Computed values

At the r2SCAN+SOC level, CaZrFe4Si4 (P4/mmm) shows a μ₀M_spin of 0.76 T.

At the r2SCAN+SOC level, Ti<sub>2</sub>Mn<sub>3</sub>Ge (P6<sub>3</sub>/mmc, hexagonal) shows a μ₀M_spin of 0.14 T.

According to r2SCAN+SOC, LaCo<sub>2</sub>Zn (Pmma, orthorhombic) has a μ₀M_spin of 0.49 T.

According to r2SCAN+SOC, Co<sub>6</sub>Ge<sub>2</sub>C (P4/mmm, tetragonal) has a μ₀M_spin of 0.54 T.

At the r2SCAN+SOC level, Ti5VCo4 (P4/mmm) shows a μ₀M_spin of 0.11 T.

According to r2SCAN+SOC, HfCrZn4 (F-43m) has a μ₀M_spin of 0.26 T.

According to r2SCAN+SOC, TaMnRuIr (F-43m) has a μ₀M_spin of 0.95 T.

According to r2SCAN+SOC, Mn3AuN (Pm-3m) has a μ₀M_spin of 1.96 T.

According to r2SCAN+SOC, Ca<sub>2</sub>(O<sub>2</sub>)F<sub>5</sub> (Cmmm, orthorhombic) has a μ₀M_spin of 0.08 T.

At the r2SCAN+SOC level, MnCo<sub>5</sub>Ga<sub>2</sub> (I4/mmm, tetragonal) shows a μ₀M_spin of 1.31 T.

According to r2SCAN+SOC, BaTcF<sub>6</sub> (R-3, rhombohedral) has a μ₀M_spin of 0.30 T.

According to r2SCAN+SOC, Y<sub>3</sub>Co<sub>7</sub>Zn<sub>2</sub> (R-3m, rhombohedral) has a μ₀M_spin of 0.57 T.

According to r2SCAN+SOC, K<sub>2</sub>LiMnP<sub>2</sub> (Ibam, orthorhombic) has a μ₀M_spin of 0.33 T.

According to r2SCAN+SOC, Rh2NbIn (Fm-3m) has a μ₀M_spin of 0.22 T.

According to r2SCAN+SOC, Ti<sub>4</sub>FeCo (P4/mmm, tetragonal) has a μ₀M_spin of 0.17 T.

According to r2SCAN+SOC, MgMnNi4 (F-43m) has a μ₀M_spin of 0.94 T.